compound	symmetry	method	nearest neighbours (Zr–Zr) [Å]	nearest neighbours (La–La) [Å]	nearest neighbours (Mg–Mg) [Å]
LaMgZr2	P4mm	DFT (r2SCAN)	3.14	3.26	3.26